Simulation summary

| formula | symmetry | functional | computed least direct gap [eV] | computed band gap with spin-orbit coupling [eV] |
|---|---|---|---|---|
| PdPt3Sn4S4 | Pca21 | HSE | 0.93 | 0.84 |